{"formula": "tetragonal Hf2Si(211)/cubic CaS(100), fit 2", "xc": "r²SCAN+rVV10", "minimum interfacial distance [Å]": 2.61, "dipole potential step across the interface [eV]": 1.91}